DFT results

[DFT-r2SCAN] GaP (P-6m2): DOS within ~0.2 eV of EF = 0.338 states/eV per atom, average electron speed at the Fermi level = 11.33 10⁵ m/s
[DFT-PBEsol] AlYAs2 (P4/mmm) (remark: doubtful): DOS within ~0.2 eV of EF = 0.262 states/eV per atom